YSc<sub>5</sub>Se<sub>6</sub> (C2/m) by r2SCAN -> reflectance dip wavelength 430 nm, reflectance R(λ<sub>dip</sub>) 6 %
MnCu<sub>6</sub>Zn (P-6m2) by r2SCAN -> E<sub>f</sub> -0.03 eV/atom
HfTiO<sub>4</sub> (I-4m2) by GW (G₀W₀@r2SCAN) -> Z factor at the valence band edge 0.73, quasiparticle weight at the conduction band minimum 0.74
Ag<sub>3</sub>SiF<sub>7</sub> (Cm) by r2SCAN -> VB1–VB2 splitting 0.06 eV
C<sub>13</sub>H<sub>15</sub>NO (P-1) by r2SCAN+rVV10 -> mean Bader charge on carbon atoms 0.13 e, mean Bader charge on hydrogen atoms 0.06 e, mean Bader charge on oxygen atoms -1.25 e, mean Bader charge on nitrogen atoms -1.36 e
Na<sub>3</sub>Ca<sub>2</sub>AuO<sub>6</sub> (C2/m) by r2SCAN -> 5d orbital population per Au atom (occupied states) 8.3, occupied Au 5d band center relative to the valence band maximum -5.03 eV, 2p orbital population per O atom (occupied states) 5.2, occupied O 2p band center relative to the valence band maximum -1.46 eV
Tb<sub>7</sub>CoI<sub>12</sub> (R-3) by r2SCAN+rVV10 shifted to the HSE06 gap (remark: 4f levels left out) -> computed onset–gap separation (E<sub>onset</sub> − E<sub>gap</sub>) 0.08 eV, direct optical absorption onset E<sub>onset</sub> at 10 μm⁻¹ 1.19 eV, 589 nm absorption coefficient due to k-conserving transitions 6.6 per μm, ideal solar cell efficiency η (thickness L = 0.5 μm, direct absorption) 18.8 %
WMo<sub>3</sub>Fe<sub>8</sub> (R3m) by r2SCAN -> 5d orbital population per W atom (occupied states) 5.0, DOS-weighted average of E − E<sub>F</sub> over occupied W 5d states -2.59 eV, 4d orbital population per Mo atom (occupied states) 5.4, DOS-weighted average of E − E<sub>F</sub> over occupied Mo 4d states -2.41 eV, 3d orbital population per Fe atom (occupied states) 6.7, DOS-weighted average of E − E<sub>F</sub> over occupied Fe 3d states -2.79 eV
MoNiPdPt (P4mm) by r2SCAN -> abs(C<sub>Q</sub>) for Ni 4.45 MHz, position of the highest-frequency peak in the nickel NQR spectrum 2.23 MHz, palladium electric field gradient (V<sub>zz</sub>) 1.70 ×10²¹ V/m², η<sub>Q</sub>(Pd) 0.00, abs(C<sub>Q</sub>) for Pd 27.1 MHz, position of the highest-frequency peak in the palladium NQR spectrum 8.13 MHz
BaLaAgO<sub>3</sub> (P2<sub>1</sub>/m) by r2SCAN -> G 17.0 GPa, elastic modulus 47.5 GPa, ν 0.40, theoretical density 5.85 g/cm3, hydrostatic bulk modulus 76.9 GPa, universal anisotropy index A^U 1.2
KPbO<sub>2</sub> (P-1) by r2SCAN -> ratio of bulk to shear moduli (K/G) 1.61, longitudinal speed of sound 3.20 km/s, transverse speed of sound 1.87 km/s, mean sound velocity v<sub>m</sub> 2.07 km/s, Debye characteristic temperature 236 K, glass limit of κ<sub>lat</sub> 0.57 W/m·K
C14 Laves phase CaCd<sub>2</sub> by r2SCAN -> Cd–Cd nearest-neighbor distance 2.94 Å, shortest Ca–Cd bond length 3.43 Å
La<sub>6</sub>Mg<sub>23</sub>Te (Fm-3m) by r2SCAN -> E<sub>f</sub> -0.25 eV/atom
CaAgSn<sub>2</sub>S<sub>4</sub> (P2/m) by r2SCAN -> 4d orbital population per Ag atom (occupied states) 9.8, DOS-weighted average of E − E<sub>F</sub> over occupied Ag 4d states -3.78 eV, 5s orbital population per Sn atom (occupied states) 1.8, DOS-weighted average of E − E<sub>F</sub> over occupied Sn 5s states -5.78 eV, 5p orbital population per Sn atom (occupied states) 1.7, 3p orbital population per S atom (occupied states) 4.9
KThSb<sub>2</sub>Se<sub>6</sub> (P2<sub>1</sub>/c) by r2SCAN+rVV10 -> V/N 27.5 Å³ per atom
Sn<sub>2</sub>VBr<sub>6</sub> (P2<sub>1</sub>/c), 119Sn nuclear gamma resonance (NGR) spectrum by r2SCAN+rVV10 -> chemical isomer shift of tin relative to SnO<sub>2</sub> or CaSnO<sub>3</sub> 3.88 mm/s, quadrupole splitting ΔE<sub>Q</sub> of Sn 0.77 mm/s, tin electric field gradient (V<sub>zz</sub>) -8.75 ×10²¹ V/m², η<sub>Q</sub>(Sn) 0.63
Ra3In2O5Cl2 (I4/mmm) by HSE06 -> computed lowest direct bandgap 3.27 eV, bandgap calculated with spin–orbit coupling (SOC) 2.52 eV, computed direct gap E<sub>g</sub>,dir with spin-orbit coupling included 3.15 eV
Sc<sub>3</sub>RuRh<sub>2</sub>Si<sub>3</sub> (Amm2) by r2SCAN -> average QTAIM atomic volume of Sc 10.2 Å³, average QTAIM atomic volume of Ru 19.6 Å³, average QTAIM atomic volume of Rh 19.8 Å³, average QTAIM atomic volume of Si 16.9 Å³
Zr<sub>3</sub>Al<sub>5</sub> (Cmcm) by r2SCAN -> mean Bader charge on zirconium atoms 1.05 e, mean Bader charge on aluminum atoms -0.63 e
BaMnSn<sub>2</sub>Se<sub>4</sub> (Cmcm) by r2SCAN+rVV10 -> shortest Mn–Se bond length 2.50 Å, shortest Sn–Se bond length 2.89 Å, shortest Ba–Se bond length 3.30 Å
LaYO<sub>3</sub> (P2<sub>1</sub>/m) by r2SCAN -> E_above_hull 97 meV/atom, cohesive energy 7.00 eV/atom, theoretical density 4.90 g/cm3
Li3Y2PaTe6 (C2/m) by r2SCAN+rVV10 -> magnetization M 0.00 μB per atom
SnRhCa$_2$O$_6$ (#14) by r2SCAN -> 2p orbital population per O atom (occupied states) 5.1, occupied O 2p band center relative to the valence band maximum -3.08 eV
tetragonal antiperovskite Cr<sub>3</sub>AsN by r2SCAN -> arsenic electric field gradient (V<sub>zz</sub>) -6.10 ×10²¹ V/m², η<sub>Q</sub>(As) 0.00, abs(C<sub>Q</sub>) for As 45.9 MHz, position of the highest-frequency peak in the arsenic NQR spectrum 22.9 MHz, nitrogen electric field gradient (V<sub>zz</sub>) 0.21 ×10²¹ V/m², η<sub>Q</sub>(N) 0.00